First-principles data

Crystal  Symmetry  Method  Result
orthorhombic V₂WP₃  Pmc2₁  r²SCAN  C11 317 GPa; C12 120 GPa; C13 84.6 GPa; C22 340 GPa; C23 114 GPa; C33 277 GPa
Ba2NiRuO6  Fm-3m  r2SCAN+U  net magnetization 0.36 T; electron spin polarisation at ε_F 100 %
CaIr4P3  P4/mmm  r²SCAN  C11 352 GPa; C12 190 GPa; C13 83.7 GPa; C33 247 GPa; C44 70.9 GPa; C66 185 GPa
ZnTi2Sn2O7  C2/c  r2SCAN+rVV10  effective mass of holes at an angle of 11° to [101] 0.99 m₀; effective mass of holes at an angle of 10° to [101̄] 2.2 m₀; hole eff. mass (b direction) 2.7 m₀